First-principles data

Ga<sub>2</sub>Te<sub>5</sub>(100) on NdNbO<sub>4</sub>(22-1) / r2SCAN+rVV10 / work of separation 0.533 J/m² / shortest distance across 2.77 Å / interface dipole -0.195 eV
I-42d AgGaS2(101) on F-43m GaAs(110) / r2SCAN+rVV10 / work of separation 0.658 J/m² / shortest distance across 2.28 Å / interface dipole 0.494 eV
Na(110) on PtSi(101) / r2SCAN+rVV10 / work of separation 1.73 J/m² / shortest distance across 2.91 Å / contact potential -2.18 eV
F-43m CdS(110) on P4/nmm LaSF(101), fit 4 / r2SCAN+rVV10 / work of separation 0.629 J/m² / shortest distance across 2.42 Å / interface dipole 0.242 eV